Compound	Space group	Case	Functional	Result
Cu5W	P6_322	(10-10) facet, 11.7 Å film	PBE	vacuum work function 4.2 eV
Al2CoIr	P4/mmm	neutral vacancy on the cobalt sublattice (V_Co), 32-atom cell, from the pure elements	PET-OMat-S (machine-learned potential)	E_f 1.2 eV
ordered Ta0.25Nb0.75	Fm-3m	-	r2SCAN	bulk modulus K 182 GPa
willemite-II Si3N4	I-43d	carbon substituting for nitrogen (C_N), 1 in 16	PBEsol	substitution energy 3.3 eV
Sn2Au2CuAg	Immm	(100) facet, 8.0 Å film	PBE	surface formation energy 0.6 J m-2
NiFe	P2/m	(001) surface, 6.2 Å film	EAM (force field)	surface formation energy 1.3 J m-2
orthorhombic ZrSrO3	Pnma	(001) facet, 11.5 Å film	PET-MAD-S 1.6 (machine-learned potential)	surface formation energy 1.3 J m-2
Mg4SO3	Pm-3m	-	PET-OMat-S (machine-learned potential)	V/N 12 Å3/atom